First-principles data

Compound & Symmetry & Functional & Formation energy from the elements [eV per atom] \\
\hline
neodymium chromate(V) & I4$_{1}$/amd, no. 141 & r2SCAN & -2.8 \\